Computed values

Compound	Symmetry	Functional	Volume [Å³ per atom]
Sn3S2Se4	Cm	PET-OMat-S+D3(BJ) (machine-learned potential)	24.8